DFT results

When Cl substituting for Se in BaAg2SiS3Se in Cm (1 in 4) is calculated with r2SCAN, the lattice parameter a is 8.069 Å, the b is 9.748 Å, the unit-cell edge length c is 6.291 Å, the mean dopant–nearest-neighbour distance is 2.207 Å and the relative change in volume per atom is 0.782 %. We ran r2SCAN on Cr substituting for Pd in PdSnF6 in P-31c (1 in 6) and found that its lattice parameter a is 5.094 Å, its unit-cell edge length c is 9.802 Å, its mean dopant-site bond length (CN = 6) is 1.937 Å and its relative change in volume per atom is -0.970 %. We ran r2SCAN on a Cl dopant on a Te site (Cl_Te) in ZnTe (3.7% Cl-doped) and found that its lattice parameter a is 6.115 Å, its mean dopant-site bond length (CN = 4) is 2.656 Å and its relative change in volume per atom is 0.076 %. We ran r2SCAN on Sn7GaSi6Ge10 in No. 1 (middle dopant pair) and found that its lattice parameter a is 10.70 Å, its b is 10.70 Å, its unit-cell edge length c is 10.98 Å and its d_min(Ga–Ga) is 4.082 Å.